DFT results

With r²SCAN+U, scaled to measurement, we obtain for BaCdS2 (Pnma) an Eem(Mn²⁺) from r²SCAN+U of 2.26 eV.
With r²SCAN+U, scaled to measurement, we obtain for tetragonal ordered MgTe0.5S0.5 (I-42d, no. 122) (ion: Mn2+, site: Mg) an Eem(Mn²⁺) from r²SCAN+U of 2.288 eV.
With r²SCAN+U, scaled to measurement, we obtain for orthorhombic ZnGaAlO4 (zinc gallium aluminum oxide) (Imma, no. 74) an Eem(Mn²⁺) from r²SCAN+U of 2.46 eV.
Calculations on RbZnPO4 (P21) with r²SCAN+U, scaled to measurement yield an Eem(Mn²⁺) from r²SCAN+U of 2.45 eV.
Calculations on Ba2SrWO6 (C2/m) with r²SCAN+U, scaled to measurement yield an Eem(Mn²⁺) from r²SCAN+U of 1.97 eV.
Calculations on monoclinic Mg2CdSe3 (magnesium cadmium selenide) (Cc, no. 9) with r²SCAN+U, scaled to measurement yield an Eem(Mn²⁺) from r²SCAN+U of 2.31 eV.
Calculations on Ca2AlF7 (Pnma) with r²SCAN+U, scaled to measurement yield an Eem(Mn²⁺) from r²SCAN+U of 2.33 eV.
With r²SCAN+U, scaled to measurement, we obtain for monoclinic Ba2Ca(BO3)2 (C2/m, no. 12) an Eem(Mn²⁺) from r²SCAN+U of 2.02 eV.